Computed values

formula, symmetry, functional, remark, result
Ti2PdAu, "Fm-3m, No. 225", rSCAN, doubtful: it includes the strain energy of another functional's geometry, formation energy per atom -0.38 eV atom⁻¹
Hf4InGaN2, "P-6m2, No. 187", HSE06 hybrid DFT, -, mean atomic volume 16.1 Å³ per atom
ordered Sc0.5In0.5N, "Pmma, No. 51", DFT (PBEsol), -, formation energy per atom -0.90 eV atom⁻¹
GaAlNAs, "R3m, No. 160", PET-MAD-S 1.6 (machine-learned potential), -, mean atomic volume 16.0 Å³ per atom